According to DFT (PBEsol), V_In× (site 1 of 5) in In12AgMg3 (P4/mmm, tetragonal) (32-atom supercell, elemental reference states) has an energy of formation of 0.6 eV.
According to DFT (r2SCAN), Au_Mg× (7-fold site) in Au2NiMg4 (R-3m, rhombohedral) (28-atom supercell, elemental reference states) has an energy of formation of 0.6 eV.
At the DFT (LDA) level, V_Al× (next to 4 P) in Al2In5N2P5 (Imm2, orthorhombic) (28-atom supercell, elemental reference states) (remark: doubtful: it includes the strain energy of another functional's geometry) shows an energy of formation of 4.5 eV.
According to rev-vdW-DF2, Ca_i× in ZnIr4Ca2P3 (P-4m2, tetragonal) (30-atom supercell, elemental reference states) (remark: doubtful: it includes the strain energy of another functional's geometry) has an energy of formation of 3.8 eV.
At the DFT (PBEsol) level, Zn_Rh× in Zn5Cu2Rh (C2/m, monoclinic) (32-atom supercell, elemental reference states) shows an energy of formation of 1.5 eV.
According to PET-OMat-S (machine-learned potential), As_i× in Cu4SrAs2 (P4_2/mnm, tetragonal) (28-atom supercell, elemental reference states) has an energy of formation of 2.1 eV.
At the rVV10 level, a neutral Bi vacancy (site 1 of 2) in Bi2SbSe3 (P-3m1) (36-atom cell, from the pure elements) shows an energy of formation of 2.5 eV.
At the optB88-vdW level, v_Ni× in NiV2TiSi2 (R-3m, rhombohedral) (24-atom supercell, elemental reference states) (remark: doubtful: it includes the strain energy of another functional's geometry) shows an energy of formation of 0.1 eV.
According to DFT (LDA), V_Y× in SnGaY2Ge (P2_1/m, monoclinic) (30-atom supercell, elemental reference states) (remark: doubtful: it includes the strain energy of another functional's geometry) has an energy of formation of 3.9 eV.
At the hybrid DFT (HSE06) level, a neutral Hf vacancy in Hf2TiNi4Ge4 (Immm) (33-atom cell, from the pure elements) (remark: doubtful: it includes the strain energy of another functional's geometry) shows an energy of formation of 4.1 eV.
At the PET-OMat-S (machine-learned potential) level, a neutral Rh vacancy (site 1 of 3) in La2Rh4AlGe3 (P-4m2) (30-atom cell, from the pure elements) shows an energy of formation of 1.9 eV.
According to r2SCAN+rVV10, a neutral Cl vacancy in Li2TlBiCl6 (R-3) (30-atom cell, from the pure elements) (remark: doubtful: it includes the strain energy of another functional's geometry) has an energy of formation of 3.1 eV.
According to DFT (r2SCAN), V_Al× (next to 2 Al, 2 Cu, 4 Pt and 2 Ti) in Al2CuPt2Ti (P2/m, monoclinic) (36-atom supercell, elemental reference states) has an energy of formation of 2.2 eV.
At the SevenNet-l3i5 (machine-learned potential) level, V_Se× (site 1 of 3) in SnSc6Se5 (C2/m, monoclinic) (36-atom supercell, elemental reference states) shows an energy of formation of 4.1 eV.
At the DFT (PBEsol) level, a neutral Na vacancy (site 2 of 2) in Na2MnSnSe4 (I-4) (32-atom cell, from the pure elements) shows an energy of formation of 2.3 eV.
At the SevenNet-0 (machine-learned potential) level, a neutral Pd interstitial in Pd5HgSe (P4/mmm) (28-atom cell, from the pure elements) shows an energy of formation of 0.7 eV.
According to optPBE-vdW, V_In× (site 2 of 5) in In5NP4 (Cm, monoclinic) (30-atom supercell, elemental reference states) (remark: doubtful: it includes the strain energy of another functional's geometry) has an energy of formation of 3.3 eV.
According to PET-OMat-S (machine-learned potential), V_Ti× in Ti2WTa3C6 (P-1, triclinic) (24-atom supercell, elemental reference states) has an energy of formation of 5.1 eV.
At the BEEF-vdW level, Al_Au× in AlAuSr2 (R3m, rhombohedral) (52-atom supercell, elemental reference states) (remark: doubtful: it includes the strain energy of another functional's geometry) shows an energy of formation of 1.1 eV.
According to DFT (r2SCAN), Sn_In× (site 1 of 3) in SnIn4Ag3Sr2 (P-4m2, tetragonal) (30-atom supercell, elemental reference states) has an energy of formation of -0.1 eV.
At the SevenNet-l3i5 (machine-learned potential) level, V_Al× (next to 3 Al, 12 Co and 1 Ta) in Al2Co8NbTa (P3m1, trigonal) (36-atom supercell, elemental reference states) shows an energy of formation of 2.2 eV.
At the rev-vdW-DF2 level, a neutral Se vacancy in Pt2SSe (P-4m2) (32-atom cell, from the pure elements) shows an energy of formation of 3.3 eV.
According to vdW-DF3-opt1, Pt_Ta× in Al3PtTa2 (R-3m, rhombohedral) (24-atom supercell, elemental reference states) has an energy of formation of 0.5 eV.
According to WC, N_i× in Al2CuNb (P4/mmm, tetragonal) (32-atom supercell, elemental reference states) (remark: doubtful: it includes the strain energy of another functional's geometry) has an energy of formation of -0.4 eV.